[vdW-DF-cx] BiSbSSe₂ (space group Pm, #6): energy of mixing from Sb2SSe2 and Bi2SSe2 in the R3m structure = 1.089 meV/atom